At the GGA-PBEsol level, ordered Na0.5Li1.5ZnGeSe4 (space group P1, no. 1) shows a mean electronic relative permittivity of 5.996 and a long-wavelength refractive index (mean over directions) of 2.449.
According to SOGGA11, Y2Ge2O7 (space group P21/m) has a mean electronic relative permittivity of 3.343 and a long-wavelength refractive index (mean over directions) of 1.829. In experiments on Y2Ge2O7 (P41212), the refractive index is 1.84.
At the r²SCAN level, Ba4SbTe2I (space group I4/mmm, no. 139) (remark: doubtful) shows a mean electronic relative permittivity of 6.031 and a long-wavelength refractive index (mean over directions) of 2.456.
According to GGA-PBEsol, AgGeNO (space group Pmc21, no. 26) has a mean electronic relative permittivity of 5.640 and a long-wavelength refractive index (mean over directions) of 2.375.
At the r2SCAN+D3(BJ) level, Si2CN4 (space group Aea2, no. 41) shows a mean electronic relative permittivity of 3.338 and a long-wavelength refractive index (mean over directions) of 1.827.
At the GGA-PBEsol level, Cs5HBr2F2 (space group C2/m) shows a mean electronic relative permittivity of 2.745 and a long-wavelength refractive index (mean over directions) of 1.657.
At the AK13 level, Rb2Ca2SbBi (space group P4mm, no. 99) shows a mean electronic relative permittivity of 4.983 and a long-wavelength refractive index (mean over directions) of 2.232.
At the AK13 level, GaKGeSe4 (space group I-4, no. 82) shows a mean electronic relative permittivity of 4.671, a long-wavelength refractive index (mean over directions) of 2.161 and a birefringence (extraordinary less ordinary index) of -0.075.
According to AM05, BiSrPO6 (space group P312, no. 149) has a mean electronic relative permittivity of 4.251, a long-wavelength refractive index (mean over directions) of 2.062 and a birefringence (extraordinary less ordinary index) of -0.441.
According to AK13, MgHgS2 (space group P-4m2) has a mean electronic relative permittivity of 4.783 and a long-wavelength refractive index (mean over directions) of 2.187.
At the r²SCAN level, the francium lithium bromide Fr2Li3Br5 (space group C2/m, no. 12) shows a mean electronic relative permittivity of 2.800 and a long-wavelength refractive index (mean over directions) of 1.673.
At the GGA-PBEsol level, AgZn2AlSe2S2 (space group Fmm2) shows a mean electronic relative permittivity of 6.826 and a long-wavelength refractive index (mean over directions) of 2.613.
According to r2SCAN+D3(BJ)-ATM, SnCa2Se2S (space group Imm2, no. 44) has a mean electronic relative permittivity of 8.930 and a long-wavelength refractive index (mean over directions) of 2.988.
According to GGA-PBEsol, ordered AgZnAl0.5Ga0.5S3 (space group P1, no. 1) (remark: doubtful) has a mean electronic relative permittivity of 6.672 and a long-wavelength refractive index (mean over directions) of 2.583.
At the GGA-PBEsol level, Al4HgAs4Se (space group R3m, no. 160) (remark: doubtful) shows a mean electronic relative permittivity of 10.08 and a long-wavelength refractive index (mean over directions) of 3.174.
According to r2SCAN+D3(BJ)-ATM, ordered Sr0.5Ca0.5HfO3 (space group Imm2, no. 44) has a mean electronic relative permittivity of 4.078 and a long-wavelength refractive index (mean over directions) of 2.019.